Within GLLB-SC, monoclinic Ge4SSe3 (#6) (biaxially strained by +1% in the (001) plane) is found to have a me* of 0.28 m₀.

Within PW91, a two-dimensional structure of Bi2Te2S (+1.2% uniaxial strain along the shortest lattice vector) is found to have a me* of 0.10 m₀.

hexagonal Sr3ReH7 (#194) (+1.5% uniaxial strain parallel to [0001]) was studied in DFT (PBEsol), where its me* equals 0.97 m₀.

orthorhombic BeZn2S2Te (#44) was studied in DFT (PBE), where its me* equals 0.20 m₀.

Within DFT (PBE), rhombohedral Ga3AlO6 (#146) is found to have a me* of 0.28 m₀.

Within vdW-DF, tetragonal HfZrO4 (#115) (at the lattice parameters of HfTiO4) (remark: doubtful: the result may have an error that comes from the set-up or the analysis) is found to have a me* of 0.83 m₀.

Within optB86b-vdW, CsGeI3 (R3m) (-0.5% biaxial strain in the (11-20) plane) is found to have a me* of 0.22 m₀.

rhombohedral Na3AsS3 (#161) was studied in DFT (PBEsol), where its me* equals 1.05 m₀.

Zr2HfGeO8 (Cm) was studied in DFT (PBEsol), where its me* equals 0.98 m₀.

Mo4SSe4Te3 (Pm) was studied in DFT (LDA), where its me* equals 0.68 m₀.

Within DFT (LDA), As2O5 (Fdd2) (+1.2% biaxial strain in the (100) plane) is found to have a me* of 0.66 m₀.

cubic TiNiSi (#216) was studied in DFT (PBE), where its me* equals 0.91 m₀.